{"compound": "elementary step Ti(N(CH₃)₂)3(ads) → Ti(N(CH₃)₂)2(ads) + N(CH₃)₂(ads) on the Si/Ti termination of Ti₅Si₃(0001)", "method": "rev-vdW-DF2", "remark": "the program warned about an electronic state", "breaking Ti-N bond distance at the TS [Å]": 3.67, "magnitude of the imaginary vibrational wavenumber at the saddle point, slab kept rigid [cm⁻¹]": 9, "transition-state net Bader charge of the adsorbate [e]": -0.46, "zero-point energy correction to the forward activation energy [eV]": -0.07}
{"compound": "reaction Ti(N(CH3)2)2Cl2* → Ti(N(CH3)2)Cl2* + N(CH3)2* on Al-terminated Al3Ti(110) precovered with 17.1 H per nm²", "system": "lateral cell area: 1.4 nm²", "method": "rev-vdW-DF2", "remark": "the layer rearranges into a higher form than its reference, and a lower one may exist; the search may have missed a lower arrangement of the layer", "breaking Ti-N bond distance at the TS [Å]": 3.40, "magnitude of the imaginary vibrational wavenumber at the saddle point, slab kept rigid [cm⁻¹]": 42, "transition-state net Bader charge of the adsorbate [e]": -0.70, "zero-point energy correction to the forward activation energy [eV]": -0.04}